At the r2SCAN level, Cl substituting for C (site 1 of 2) in 4H-SiC (P63mc) (1 in 16) shows a lattice constant a of 3.120 Å, a lattice constant c of 10.21 Å, a mean distance from the doped site to its 4 nearest neighbours of 2.377 Å and a change in volume per atom of 4.166 %.

According to r2SCAN, V2W2CN3 (Fmm2) has a lattice constant a of 5.487 Å, a lattice constant b of 5.656 Å and a lattice constant c of 9.743 Å.

At the r2SCAN level, Ir substituting for Pt in PtNiCu2Al6 (Cm) (1 in 4) shows a lattice constant a of 12.23 Å, a lattice constant b of 4.138 Å, a lattice constant c of 7.173 Å, a mean distance from the doped site to its 11 nearest neighbours of 2.607 Å and a change in volume per atom of -0.132 %.

According to PBEsol, Zn2CdCa (P2_1/m) has a lattice constant a of 4.658 Å, a lattice constant b of 6.600 Å, a lattice constant c of 5.779 Å, a density of 5.790 g/cm³, a mean distance to the nearest neighbour of 2.733 Å and a mean distance from Cd to its 9 nearest neighbours of 2.927 Å.

At the rVV10 level, AuTeH (P-1) shows a lattice constant a of 4.118 Å, a lattice constant b of 6.586 Å and a lattice constant c of 6.672 Å.

At the r2SCAN level, Ga_Ge in AuYCaGe (F-43m) (1 in 8) shows a lattice constant a of 7.185 Å, a mean distance from the doped site to its 8 nearest neighbours of 3.141 Å and a change in volume per atom of 0.044 %.

At the r2SCAN level, In_Mg in YLaMg4 (F-43m) (1 in 32) shows a lattice constant a of 8.659 Å, a mean distance from the doped site to its 6 nearest neighbours of 3.061 Å and a change in volume per atom of -0.360 %.

According to r2SCAN, Ge_P in beta′-lithium nickel phosphate (1 in 6) has a lattice constant a of 5.387 Å, a lattice constant b of 8.155 Å, a lattice constant c of 6.110 Å, a mean distance from the doped site to its 4 nearest neighbours of 1.752 Å and a change in volume per atom of 1.235 %.

At the r2SCAN level, Sb_Bi in platinum dibismuthide (P-3m1) (5.56% Sb) shows a lattice constant a of 4.089 Å, a lattice constant c of 5.636 Å, a mean distance from the doped site to its 3 nearest neighbours of 2.668 Å and a change in volume per atom of -1.014 %.

At the r2SCAN level, Si_Sn in SnHgSrBa (F-43m) (1 in 8) shows a lattice constant a of 8.223 Å, a mean distance from the doped site to its 8 nearest neighbours of 3.473 Å and a change in volume per atom of -1.242 %.

According to r2SCAN, Mo_Hf in Zr2Hf6N (Fm-3m) (1 in 24) has a lattice constant a of 8.975 Å, a mean distance from the doped site to its nearest neighbour of 2.182 Å and a change in volume per atom of -1.172 %.

At the r2SCAN level, C_N in Ti4SiN2 (Cmcm) (1 in 12) shows a lattice constant a of 3.146 Å, a lattice constant b of 10.16 Å, a lattice constant c of 10.63 Å, a mean distance from the doped site to its 6 nearest neighbours of 2.126 Å and a change in volume per atom of 0.401 %.

At the r2SCAN level, N_O (site 1 of 3) in HfCaGeO5 (C2/c) (1 in 20) shows a lattice constant a of 6.823 Å, a lattice constant b of 9.111 Å, a lattice constant c of 7.535 Å, a mean distance from the doped site to its 3 nearest neighbours of 2.161 Å and a change in volume per atom of 1.128 %.

According to r2SCAN, Pt_Ru (13-fold site) in Ru3MoSi2 (P4/mmm) (1 in 12) has a lattice constant a of 2.861 Å, a lattice constant c of 9.638 Å, a mean distance from the doped site to its 13 nearest neighbours of 2.754 Å and a change in volume per atom of 0.700 %.

According to r2SCAN, S substituting for Te (site 2 of 3) in a sheet of Ta2Te3 (1 in 18) has a lattice constant a of 3.494 Å, a lattice constant b of 20.59 Å, a height between the outermost atoms of 4.876 Å, a mean distance from the doped site to its 3 nearest neighbours of 2.451 Å and a change in area per atom of 0.083 %.

According to r2SCAN, I_Se (site 1 of 2) in Zn2SeTe (P1) (1 in 8) has a lattice constant a of 4.246 Å, a lattice constant b of 7.256 Å, a lattice constant c of 7.282 Å, a mean distance from the doped site to its 4 nearest neighbours of 2.860 Å and a change in volume per atom of 3.386 %.